DFT results

## 4H-SiC in P63mc, Al on Si's site next to B on Si's site, 4H polytype, charge -1, spin 1/2, on the hexagonal site of Si and the quasi-cubic site of Si, about Cs symmetry, nucleus: Si with 4 C at 1.86 to 1.89 Å, 1.86 Å from the atom with the most spin
r2SCAN on HSE06 geometries results
Voronoi spin population of the atom: 0.004 electrons

## o-HfO₂ in Pca2₁, (C_O + F_O) complex, charge +2, spin 1/2, on the O site with 3 Hf at a mean 2.10 Å and the O site with 3 Hf at a mean 2.10 Å, about C1 symmetry, nucleus: Hf with 6 O at 2.04 to 2.26 Å and 1 C at 2.47 Å, 2.47 Å from the atom with the most spin
r2SCAN on HSE06 geometries results
remark: the electron may be partly the host's own
Voronoi spin population of the atom: 0.067 electrons

## Si, (Pt_Si + Liᵢ) complex, charge -1, spin 1, about Cs symmetry, nucleus: Si with 4 Si at 2.35 to 2.37 Å, 3.7 Å from the atom with the most spin, mean of 2 alike
HSE results
remark: the ground state is unsure; sensitive to the k-mesh
Voronoi spin population of the atom: 0.042 electrons
spin-up minus spin-down s occupation in the atom's PAW sphere: 0.004 electrons
l = 1 component of the spin population in the atom's PAW sphere: 0.010 electrons
atomic d spin population ρd (PAW sphere): 0.003 electrons